Q: What does PBEsol ΔSCF on r²SCAN+rVV10 geometries give for a surface Hf atom (bonded to 6 O, and to Cl of the adsorbate; 1.5 Å below the adsorbate-free surface's top heavy atom) beside intact adsorbed SiCl2 on HfO$_{2}$(-111) (monoclinic, hydroxylated, 2.3 terminal OH nm⁻² + 2.3 bridging OH nm⁻²) (coverage = 0.76/nm2) (remark: its lab check passed, but had no case like this; its calibration, in a metal, may not carry over; at best metastable, as a reacted form is lower; less sure, as electrons probably drifted into a level that the hole pulls down; less sure for a transition metal in a compound)?
A: The Hf 4f7/2 core ionization energy (relative to the vacuum level of the surface with no adsorbate, calibrated using one experimental peak) is 21.18 eV.